Crystal, System, Functional, Remark, Result
face-centered cubic Li, "(111)-oriented single crystal, current direction [10-1], completely diffuse boundary scattering at the surfaces", r²SCAN + a Boltzmann size-effect model, -, resistivity at 295 K for a film thickness of 5 nm 18.1 μΩ-cm; resistivity at 295 K for a film thickness of 10 nm 13.7 μΩ-cm; resistivity at 295 K for a film thickness of 20 nm 11.2 μΩ-cm
"CH3F adsorbed on Ru(0001), with a full layer of H in fcc hollows", "coverage 0.99 per nm², intact", rev-vdW-DF2, not checked against measurements, adsorption energy (negative if bound) -0.17 eV